First-principles data

DFT-r2SCAN run on zinc-blende InN finished: speed of sound (longitudinal, polycrystalline) = 5.588 km/s, aggregate shear-wave velocity VS = 2.849 km/s, θD from the mean sound velocity = 379.8 K [lab value: InN (wurtzite, P63mc): Debye temperature = 660 K (calorimetric, calorimetry)]
SevenNet-l3i5 (machine-learned potential) run on ScAgCuMg in F-43m finished: speed of sound (longitudinal, polycrystalline) = 4.287 km/s, aggregate shear-wave velocity VS = 2.006 km/s, θD from the mean sound velocity = 257.7 K
DFT-PBEsol run on Mg3Rh2Ir in Cmmm finished: speed of sound (longitudinal, polycrystalline) = 4.977 km/s, aggregate shear-wave velocity VS = 2.650 km/s, θD from the mean sound velocity = 360.3 K
PET-MAD-S 1.6 (machine-learned potential) run on NaAgTe in F-43m finished: speed of sound (longitudinal, polycrystalline) = 3.048 km/s, aggregate shear-wave velocity VS = 1.490 km/s, θD from the mean sound velocity = 165.8 K
DFT-PBEsol run on Rh7Sn in Fm-3m finished: speed of sound (longitudinal, polycrystalline) = 6.016 km/s, aggregate shear-wave velocity VS = 3.326 km/s, θD from the mean sound velocity = 456.2 K
DFT-r2SCAN run on PbCd5Te3S3 in P1 finished: speed of sound (longitudinal, polycrystalline) = 3.275 km/s, aggregate shear-wave velocity VS = 1.481 km/s, θD from the mean sound velocity = 158.1 K
N12 run on AlB2P2As in Imm2 finished: speed of sound (longitudinal, polycrystalline) = 8.312 km/s, aggregate shear-wave velocity VS = 5.022 km/s, θD from the mean sound velocity = 677.2 K
PET-OMAD-S (machine-learned potential) run on K2ScRuO6 in Fm-3m finished: speed of sound (longitudinal, polycrystalline) = 7.571 km/s, aggregate shear-wave velocity VS = 4.329 km/s, θD from the mean sound velocity = 618.2 K
DFT-PBEsol run on K3Na3Sb2AsH3 in R3 finished: speed of sound (longitudinal, polycrystalline) = 3.082 km/s, aggregate shear-wave velocity VS = 1.639 km/s, θD from the mean sound velocity = 182.5 K
DFT-PBEsol run on Ca2La2Ir3RuSn4 in Fmm2 finished: speed of sound (longitudinal, polycrystalline) = 3.698 km/s, aggregate shear-wave velocity VS = 1.959 km/s, θD from the mean sound velocity = 227.7 K
MACE-MPA-0 (machine-learned potential) run on Ba2AuP in Fm-3m finished: speed of sound (longitudinal, polycrystalline) = 2.784 km/s, aggregate shear-wave velocity VS = 1.545 km/s, θD from the mean sound velocity = 162.4 K
DFT-PBEsol run on cubic TiS2 finished: speed of sound (longitudinal, polycrystalline) = 5.314 km/s, aggregate shear-wave velocity VS = 3.066 km/s, θD from the mean sound velocity = 383.2 K [lab value: TiS2 (P-3m1): Debye temperature = 234 K (powder, calorimetric, from T^3 term, counting one atom per formula unit, low-temperature heat capacity)]